r2SCAN run on V_O + NH complex near the a-HfO₂/a-InGa₃Zn₂O₈ interface, d_int = 0.7 Å (in a-InGa₃Zn₂O₈, from interface #1) (remark: one site in one model; a nearby site is lower; a lower state of another sort isn't counted; a lower structure may be missing; the passivant doesn't stay bonded at the defect; the defect moves or rebonds away from this site; includes a wider rearrangement of the stack; not checked against measurements) finished: passivation reaction energy (negative if exothermic) exchanging atoms with N₂ molecules and H₂ molecules, Fermi level at mid-gap of amorphous InGa₃Zn₂O₈ = -1.33 eV, passivation reaction energy (negative if exothermic) from NH₃, releasing H₂, Fermi level at mid-gap of amorphous InGa₃Zn₂O₈ = -0.34 eV
HSE06 run on V_O + NH complex near the a-HfO₂/a-SiO₂ interface, d_int = 0.3 Å (in a-HfO₂, from interface #1) (remark: one site in one model; a lower structure may be missing; not checked against measurements) finished: passivation reaction energy (negative if exothermic) exchanging atoms with N₂ molecules and H₂ molecules, Fermi level at mid-gap of amorphous HfO₂ = -1.78 eV, passivation reaction energy (negative if exothermic) from NH₃, releasing H₂, Fermi level at mid-gap of amorphous HfO₂ = -0.67 eV